Task: estimate the BEEF-vdW result for the (001) D011 NiAl3 surface (film thickness 12.0 Å) (remark: doubtful: it includes the strain energy of another functional's geometry).
Answer: surface energy 1.45 J/m2

Task: estimate the HSE result for the (001) surface of Sc2BiO in P4/nmm (8.3 Å film) (remark: doubtful: it includes the strain energy of another functional's geometry).
Answer: surface energy 0.54 J/m2

Task: estimate the r²SCAN+rVV10 result for the (110) Hf6N5 surface in C2/m, no. 12 (film thickness 9.1 Å) (remark: doubtful: it includes the strain energy of another functional's geometry).
Answer: surface energy 2.70 J/m2

Task: estimate the r²SCAN+D3(BJ)-ATM result for the (11-20) Zr4CN3 surface in P-3m1, no. 164 (film thickness 8.0 Å).
Answer: surface energy 2.98 J/m2

Q: What does PET-MAD-S 1.6 (machine-learned potential) give for the (001) CsI2Br surface in Pnma, no. 62 (film thickness 9.7 Å)?
A: The surface energy is 0.11 J/m2.

Task: estimate the optB88-vdW result for the (001) ZrPdIn2 surface in Cmcm, no. 63 (film thickness 6.9 Å) (remark: doubtful: it includes the strain energy of another functional's geometry).
Answer: surface energy 1.39 J/m2

Q: What does SevenNet-0 (machine-learned potential) give for the (001) Rb2SrSnTe4 surface in I-42m, no. 121 (film thickness 19.9 Å)?
A: The surface energy is 0.28 J/m2.

Task: estimate the PET-OMAD-S (machine-learned potential) result for the (11-20) La2Y3 surface in R-3m, no. 166 (film thickness 5.4 Å).
Answer: surface energy 0.84 J/m2

Task: estimate the SevenNet-0 (machine-learned potential) result for the (100) Ti5InBi2 surface in I4/mcm, no. 140 (film thickness 10.6 Å).
Answer: surface energy 1.01 J/m2

Q: What does GGA-PBEsol give for the (11-20) YTlGeBr6 surface in P312, no. 149 (film thickness 3.6 Å) (remark: doubtful: the cell's symmetry or starting geometry may have kept it from a lower structure)?
A: The surface energy is 0.19 J/m2.

Q: What does GGA-PBEsol give for the (100) surface of MgPd8 in I4/mmm (12.4 Å film)?
A: The surface energy is 2.02 J/m2.

Q: What does SG4 give for the (110) surface of Ag2In3Sn2 in C2/m (8.4 Å film) (remark: doubtful: it includes the strain energy of another functional's geometry)?
A: The surface energy is 0.50 J/m2.

Task: estimate the r²SCAN result for the (110) half-Heusler ZrPdGe surface in F-43m, no. 216 (film thickness 10.8 Å) (remark: doubtful).
Answer: surface energy 2.03 J/m2

Q: What does PET-OMat-S (machine-learned potential) give for the (100) surface of TaRhSi in Pnma (9.5 Å film)?
A: The surface energy is 3.02 J/m2.

Q: What does MACE-MPA-0 (machine-learned potential) give for the (11-20) surface of GaAlAs2 in P-3m1 (11.2 Å film)?
A: The surface energy is 0.09 J/m2.

Task: estimate the LDA result for the (100) AuAl surface in P4/nmm, no. 129 (film thickness 10.6 Å) (remark: doubtful: it includes the strain energy of another functional's geometry).
Answer: surface energy 1.27 J/m2

Q: What does GGA-PBEsol give for the (100) Np2Ni2In surface in P4/mbm, no. 127 (film thickness 7.0 Å) (remark: not the ground state)?
A: The surface energy is 1.61 J/m2.

Task: estimate the PET-OMat-S (machine-learned potential) result for the (110) surface of Ir2Co2NiAl5 in P2/m (5.3 Å film).
Answer: surface energy 2.35 J/m2

Task: estimate the PET-OMAD-S (machine-learned potential) result for the (001) β-LiAlH4 surface (film thickness 13.0 Å).
Answer: surface energy 0.23 J/m2

Q: What does r²SCAN+rVV10 give for the (100) ScNiSi3 surface in Cmmm, no. 65 (film thickness 7.6 Å)?
A: The surface energy is 1.81 J/m2.

Q: What does LDA give for the (100) La2YNi2B2N3 surface in I4/mmm, no. 139 (film thickness 7.3 Å) (remark: doubtful: it includes the strain energy of another functional's geometry)?
A: The surface energy is 1.83 J/m2.

Q: What does PET-OMAD-S (machine-learned potential) give for the (100) Nb6WPt surface in I4/mmm, no. 139 (film thickness 4.6 Å)?
A: The surface energy is 2.26 J/m2.

Task: estimate the r²SCAN+rVV10 result for the (101) La3Zn2 surface in I4/mmm, no. 139 (film thickness 11.0 Å).
Answer: surface energy 1.14 J/m2

Task: estimate the MACE-MPA-0 (machine-learned potential) result for the (101) surface of FePt5 in P4/mmm (8.0 Å film).
Answer: surface energy 1.95 J/m2